Compound & Symmetry & Method & Calculated band gap E$_g$ [eV] \\
\hline
V$_2$ZnN & Cmcm & PBEsol & 0.00 \\